* Ni4Co4FeMn [Pmm2]: DFT-r2SCAN (remark: doubtful) V/N 11.1 Å³/atom
* WNbSi3C5 [P3m1], phosphorus incorporated on the carbon sublattice (site 4 of 5), substitution level 1/20: rMS-RPBEl DOS within ~0.4 eV of EF 0.336 states/eV per atom